Simulation summary

We ran HSE06 on Sc2RuNi [P4/mmm] (remark: without LO-TO splitting) and found that its highest zone-center phonon frequency is 320 cm-1.
We ran PET-MAD-S 1.6 (machine-learned potential) on MgAg2Al2 [C2/m] (remark: without LO-TO splitting) and found that its highest zone-center phonon frequency is 345 cm-1.
When V9Ti2Re [Cmmm] ((010) plane strained biaxially by +3%) is calculated with PBEsol (remark: without LO-TO splitting), the highest zone-center phonon frequency is 266 cm-1.
We ran r2SCAN on LiVCoAl [F-43m] (remark: without LO-TO splitting) and found that its highest zone-center phonon frequency is 537 cm-1.
When V2Te [P4/nmm] is calculated with optB88-vdW (remark: without LO-TO splitting), the highest zone-center phonon frequency is 291 cm-1.
When AgLiHgSiS4 [I-4] (in the unit cell of AgLiHgSiSe4) is calculated with PBEsol (remark: without LO-TO splitting), the highest zone-center phonon frequency is 448 cm-1.
We ran HSE06 on BaSrF2 [R-3m] ((0001)-plane biaxial strain: +3%, cell clamped out of plane) (remark: without LO-TO splitting) and found that its highest zone-center phonon frequency is 265 cm-1.
When Hf2Mn3Ga [R-3m] is calculated with HISS (remark: without LO-TO splitting), the highest zone-center phonon frequency is 340 cm-1.
When GePb5C2 [P3m1] is calculated with MACE-MPA-0 (machine-learned potential) (remark: without LO-TO splitting), the highest zone-center phonon frequency is 565 cm-1.
We ran HSE06 on Ta2CrFe [P4/mmm] (remark: doubtful; without LO-TO splitting) and found that its highest zone-center phonon frequency is 279 cm-1.
We ran HSE06 on KNa2Au3BiSb [R3m] (remark: without LO-TO splitting) and found that its highest zone-center phonon frequency is 185 cm-1.
We ran PET-OMat-S (machine-learned potential) on CaPdRhGe2 [I-4m2] (remark: without LO-TO splitting) and found that its highest zone-center phonon frequency is 225 cm-1.
We ran MACE-MPA-0 (machine-learned potential) on Zr5Ga [P4/mmm] (remark: without LO-TO splitting) and found that its highest zone-center phonon frequency is 162 cm-1.
When ZrTi2Ni3Si3 [P3m1] (+3% biaxial strain in the (0001) plane) is calculated with r2SCAN (remark: without LO-TO splitting), the highest zone-center phonon frequency is 359 cm-1.
When CuGa3P2Te2 [P-4m2] (in the unit cell of CuIn3P2Te2) is calculated with PET-MAD-S 1.6 (machine-learned potential) (remark: without LO-TO splitting), the highest zone-center phonon frequency is 299 cm-1.
When AuBiO4 [I-4] is calculated with MACE-MPA-0 (machine-learned potential) (remark: doubtful: it relaxed to a cell whose proportions differ from the given one's by over 8%; without LO-TO splitting), the highest zone-center phonon frequency is 541 cm-1.